transition-state theory on r²SCAN+rVV10 run on amorphous SiO2 with 4.1 OH per nm², reaction O-H* + Hf(OtBu)4 → O-Hf(OtBu)3* + tBuOH (Hf(OtBu)4 = tetrakis(tert-butoxo)hafnium) at a full inhibitor layer of acetic acid (bound by AcOH + OH* → C2H3O2* + H2O; 3.4 per nm²), less one molecule per cell,, 1.45 nm² cell, gas at 10 Pa (remark: not checked against measurements; an unconfirmed saddle; one patch of a glass that a learned potential made; the slab has a lower form; with estimated vibrations) finished: activation energy of the reaction from the adsorbed state, from the local Arrhenius slope at 250 °C = 0.26 eV, log10 of the first-order pre-exponential factor for reaction of the adsorbed species in s⁻¹ at 250 °C = 13.1, log10 of the first-order rate constant for reaction of the adsorbed species, in s⁻¹, at 250 °C = 10.6, log10(k_−1/s⁻¹) for the reverse step at 250 °C = 7.7, log10 of the reaction probability at 250 °C = -2.0